half-Heusler LiMgP (F-43m) by PBEsol -> mean atomic volume 18 Å3/atom
Mn2ZnHgSb4 (No. 164) by PBE (remark: not the ground state) -> density of states N(E) averaged over approximately EF ± 0.4 eV 0.564 states/eV per atom, degree of spin polarisation around EF -46.54 %, maximum local spin moment 2.646 Bohr magnetons
yttrium fluoride (No. 225) by r²SCAN -> formation energy -4.2 eV per atom [experimental value: YF3 (Pnma): formation enthalpy = -1718.8 kJ/mol (298 K)]
Sn4S5Se3 (No. 8), -1.5% biaxial strain in the (001) plane by PET-OMat-S (machine-learned potential) -> mean atomic volume 25 Å3/atom
Na2TaNbO6 (No. 123) by MACE-MPA-0 (machine-learned potential) -> G_VRH 99.61 GPa, Young's modulus E in the Hill approximation 252.8 GPa, single-crystal elastic constant C11 392.0 GPa, single-crystal elastic constant C12 77.93 GPa, single-crystal elastic constant C13 77.12 GPa, single-crystal elastic constant C33 395.4 GPa
cesium magnesium iodide (No. 194) by MACE-MPA-0 (machine-learned potential) -> mean atomic volume 43 Å3/atom
LaIrIn5 (No. 123) by LDA (VWN)+SOC -> density of states N(E) averaged over approximately EF ± 0.2 eV 0.337 states/eV per atom
Ba2FeWO6 double perovskite (No. 225) by MACE-MPA-0 (machine-learned potential) -> bulk modulus B 114 GPa